Computed values

bunsenite (NiO) by optB86b-vdW -> elastic constant C33 374 GPa, elastic constant C44 56.6 GPa, elastic constant C66 56.6 GPa [experimental value: C44 105 GPa]